DFT results

Formula; Space group; Method; Result
tetragonal Pt₂Rh₅Cr; I4/mmm; DFT (r2SCAN); "position of the reflectivity dip 410 nm; reflectance at the dip 71 %"
ScPtAl5; P4/mmm; DFT (r2SCAN); "mean net atomic charge of Sc from Bader analysis 1.30 e; mean net atomic charge of Pt from Bader analysis -4.59 e; mean net atomic charge of Al from Bader analysis 0.66 e"